HSE06-D3(BJ)//r2SCAN+rVV10 gives the etch step (*O)2SiF2 + HF(g) → (*O)SiF3 + *OH (HF breaking the Si-O back bond; once the site has reacted with 1 HF) on a-SiO2 (1.4 free OH nm⁻²) (Si center, neighbors before reaction F (1.58 Å), F (1.58 Å), O (1.59 Å) and O (1.61 Å), scission of the 1.59 Å bond, 1.45 nm² cell) (remark: one patch of a glass that a learned potential made; one site of one small amorphous model; the surface is metastable, as it has a lower form) a computed gap of the thin slab with its surface states (before the step) of 7.12 eV, a highest occupied level of the slab (before the step, relative to vacuum) of -9.14 eV and a lowest unoccupied level of the slab (before the step, relative to vacuum) of -2.01 eV.
HSE06-D3(BJ)//r2SCAN+rVV10 predicts that the reaction N-H* + B(OMe)3 → N-B(OMe)2* + MeOH (first ligand exchange) on NH2/NH-terminated β-Si3N4(0001) (6.0 and 6.0 nm⁻², respectively) (slab area 1.50 nm² per cell) has a computed gap of the thin slab with its surface states (before the step) of 4.14 eV, a highest occupied level of the slab (before the step, relative to vacuum) of -4.86 eV, a lowest unoccupied level of the slab (before the step, relative to vacuum) of -0.72 eV, a computed gap of the thin slab with its surface states (at the transition state) of 4.61 eV, a computed gap of the thin slab with its surface states (after the step, with any gaseous product gone) of 4.23 eV and a highest occupied level of the slab (after the step, with any gaseous product gone, relative to vacuum) of -4.95 eV.